Ca₃Sc [Pbcm] / r2SCAN / crystallographic density Dx 1.78 g/cm^3 / E_compound − E_competing phases 28 meV atom⁻¹ / cohesive energy 2.54 eV atom⁻¹ / total density of states (TDOS) at EF 1.07 per eV per atom